First-principles data

According to MACE-MPA-0 (machine-learned potential), In3Al3P5Sb (space group P3m1, trigonal) has a C44 of 25.03 GPa, a ν (Hill average) of 0.326, a theoretical Vickers hardness (H_v, empirical model) of 4.368 GPa, a speed of sound (longitudinal, polycrystalline) of 5.332 km s⁻¹, a polycrystalline transverse sound velocity of 2.712 km s⁻¹ and an elastic Debye temperature θ_D of 310.7 K.

At the PBEsol level, silver iron disulfide (space group P6_3/mmc, hexagonal) shows a degree of spin polarisation around E_F of -90.64 % and a maximum local spin moment of 0.899 μB.

At the TPSSh level, Rb2CdPbTe4 (space group I-42m, tetragonal) shows a calculated electronic band gap of 0.70 eV.

According to r2SCAN, Ti2VTe4 (space group P-1, triclinic) ((001) biaxial strain, ε_∥ = +2.4%, ε_⊥ = 0) (remark: doubtful) has a strain energy E_s of 10.34 meV per atom and an average in-plane stress (tensile positive) of 2.617 GPa.

At the r2SCAN level, KAuTeSe2 (space group C2/c, monoclinic) shows a G_VRH of 4.84 GPa, an E_VRH of 13.18 GPa, a ν (Hill average) of 0.362, a speed of sound (longitudinal, polycrystalline) of 2.005 km s⁻¹ and a polycrystalline transverse sound velocity of 0.931 km s⁻¹.

According to mTASK, SiCl3At (space group Pmn2_1, orthorhombic) (at the lattice parameters of SiBr3At) has a m_e* of 3.12 m_e.

At the SOGGA level, PbSnGePAs (space group P1, triclinic) shows an average DOS within approximately ±0.2 eV of the Fermi level of 0.214 states/eV per atom.

At the r2SCAN level, IrBO3 (space group R-3c, rhombohedral) (remark: without LO-TO splitting) shows a top zone-centre optical mode of 1300 1/cm.

At the MACE-MPA-0 (machine-learned potential) level, Bi4S2SeTe3 (space group Imm2) shows an average volume per atom of 30.9 Å³/atom.

According to HSE06+D3, lanthanum oxide bromide (space group P4/nmm, tetragonal) (at the lattice parameters of YOBr) has a m_e* of 0.58 m_e.

At the LDA level, ordered Mg1.5Hg0.5Au (space group P4/mmm, tetragonal) shows an E_form of -0.59 eV atom⁻¹.

According to LDA, CoPt6Sn (space group P4/mmm, tetragonal) (biaxial ε_∥ = +2%, (001) plane) has a net magnetic moment μ of 0.41 μB per atom.